Computed values

At the optB88-vdW//rev-vdW-DF2 level, the reaction MoCp2Cl2* → MoCp2Cl* + Cl* on Mo(110) precovered with 9.1 NH per nm² (1.75 nm² of surface per periodic cell) (remark: the same calculation in rev-vdW-DF2 missed its lab check on clean surfaces' barriers; the layer has a lower arrangement that the search missed; the layer rearranges into a higher form than its reference, and a lower one may exist; any barrier to entering the layer is left out) shows an apparent activation energy relative to the gas-phase reactant of -1.59 eV.